First-principles data

W substituting for Ni at the Σ3 (111)[1-10] symmetric tilt grain boundary in CsCl-type NiAl (one solute atom per 0.57 nm²) was studied in PBEsol (remark: not checked against measurements), where its segregation energy from a substitutional site in bulk NiAl (negative if bound) (most stable site) equals -0.50 eV.